First-principles data

crystal	case	functional	mean bond length from Zr to the ligand's O on N [Å]	mean bond length from Zr to the ligand's carbonyl O [Å]	mean bond length from Zr to hydroxide [Å]	mean bond length from Zr to water [Å]	number of hydrogen bonds donated to the outer waters	number of hydrogen bonds accepted from the outer waters
[Zr(C$_{2}$H$_{4}$NO$_{2}$)(OH)(H$_{2}$O)$_{4}$]²⁺ complex in water	pentagonal bipyramidal, singlet, ligand bound by 1 O on N and 1 carbonyl O, protonated at amide N; ligand, in any protonation state: acetohydroxamate	B3LYP-D4/C-PCM with 12 explicit outer waters	2.145	2.189	1.968	2.263	10	3